Calculated properties

Crystal & Space group & System & Method & Remark & Result & experimental value \\
\hline
ZrCu2Zn & Fm-3m & - & HSE12 & - & lowest optical phonon frequency at Γ (imaginary shown as negative) 139.1 cm-1 & - \\
CuAl2-type AgIn2 & - & at 0.5 GPa & GGA-PBEsol & - & lowest optical phonon frequency at Γ (imaginary shown as negative) 52.34 cm-1 & - \\
Zn2Hg2STe3 & R3m & - & Stillinger-Weber (force field) & - & lowest optical phonon frequency at Γ (imaginary shown as negative) 31.34 cm-1 & - \\
TaAu & P4/nmm & +2.4% uniaxial strain along [100] & PET-OMAD-S (machine-learned potential) & - & lowest optical phonon frequency at Γ (imaginary shown as negative) 49.12 cm-1 & - \\
CsRbGeBr4 & I4mm & -1% biaxial strain in the (110) plane & r²SCAN & - & lowest optical phonon frequency at Γ (imaginary shown as negative) -56.65 cm-1; mean electronic dielectric constant ε_∞ 4.642; mean long-wavelength refractive index 2.154 & - \\
HfZrTi2As2 & I4mm & at 5 GPa & r²SCAN & - & lowest optical phonon frequency at Γ (imaginary shown as negative) 108.3 cm-1 & - \\
Lu4SnC2As & P-6m2 & - & r²SCAN & - & lowest optical phonon frequency at Γ (imaginary shown as negative) 46.85 cm-1 & - \\
BaY2O4 & Cmcm & - & GGA-PBEsol & - & lowest optical phonon frequency at Γ (imaginary shown as negative) 57.50 cm-1; mean electronic dielectric constant ε_∞ 4.373; average lattice thermal conductivity at 300 K 6.648 W/m·K; κ_l,avg (300 K, no isotope scattering) 6.666 W/m·K; mean long-wavelength refractive index 2.091 & BaY2O4 (orthorhombic, Pnma): thermal conductivity 3.1 W/(m K) (298 K) \\
Cs2MoF5 & P4/mmm & +1.5% biaxial strain in the (001) plane, other dimensions held & GGA-PBEsol & not the ground state & lowest optical phonon frequency at Γ (imaginary shown as negative) 36.08 cm-1 & - \\
MgZnTe2 & I-42d & +1% biaxial strain in the (110) plane & HSEsol+SOC & - & lowest optical phonon frequency at Γ (imaginary shown as negative) 56.33 cm-1 & - \\
L12 Pd3Sn & - & +3.6% biaxial strain in the (001) plane & PET-OMat-S (machine-learned potential) & - & lowest optical phonon frequency at Γ (imaginary shown as negative) 74.43 cm-1 & - \\
Ca4Ga6O13 & I-43m & on the lattice of Ca4Al6O13 & HSE12s & - & lowest optical phonon frequency at Γ (imaginary shown as negative) -52.67 cm-1 & - \\